First-principles data

a-InGaZnO (In:Ga:Zn = 3:2:1) with one O atom replaced by Cl, threefold O site in the pristine host, with Zn at 2.01 Å and In at 2.04 and 2.10 Å / DD-PBE0 (remark: a learned potential made the glass; not checked against measurements; one site in one model) / O-vacancy filling reaction energy vs. ½Cl2 (q_empty = 0, q_filled = +1, EF at CBM, favorable below zero): -1.31 eV / O-vacancy filling reaction energy vs. ½Cl2 (q_empty = +2, q_filled = +1, EF at CBM, favorable below zero): -1.93 eV
Si0.5Ge0.5(100) with all dimers as OH–Si–Ge–H, alternating in orientation along the row, Mo atom (in Cl2HMoO2; bonded to 2 O, H and 2 Cl, and to Ge of the surface) of reacted MoO2Cl2 (split into Cl2MoO (on Ge and H) and O (on Ge and Si)), 0.82 nm⁻² coverage / r²SCAN on r²SCAN+rVV10 geometries (remark: one random arrangement of the alloy; other products may be lower; less sure, as electrons probably drifted into a level that the hole pulls down) / atoms-in-molecules (AIM) charge on Mo with the core vacancy present and its charge counted: 1.59 e / Bader electrons gained by the adsorbate upon core-hole creation (overestimates the charge transfer): 0.63
O vacancy in the vicinity of the a-InGaZnO4/a-SiO2 interface, 2.2 Å into the amorphous InGaZnO4 from interface 2, total charge 0, reaction: the O vacancy + H2 → 2 H on its cations / HSE06 (remark: one path at one site in one model; the products have a lower arrangement; not checked against measurements) / ΔEFS vs. neutral site + H2(g): 0.33 eV
Σ35 (513)[11-2] symmetric tilt grain boundary in fluorite NiSi2 / PBEsol (remark: not checked against measurements; a lower structure may exist) / σGB (grain boundary energy): 0.906 J/m2